{"formula": "Ti_Sn-doped Zn2SnO4 (P4122) at 25% site fraction, 3.1×10²¹ Ti/cm³", "case": "periodically doped with neutral impurities, r2SCAN cell parameters from before doping, excluding SOC", "xc": "TASK on r²SCAN geometries", "remark": "not checked against measurements", "band centre of the lowest Ti d band within the conduction band, measured from the valence band maximum [eV]": 3.91, "lower band edge of the lowest Ti d resonance in the conduction band, referenced to the valence band maximum [eV]": 3.66, "top of the lowest resonant Ti d band in the CB, measured from the VBM [eV]": 4.16, "occupation of the lowest conduction-band Ti d level [%]": 0.0, "localisation on the Ti atom of the lowest Ti d band in the conduction band [%]": 84}